First-principles data

MgSSe$_{3}$Zn$_{3}$ [Cm] was studied in r²SCAN50+SOC, where its volume per atom equals 22.6 Å³ per atom.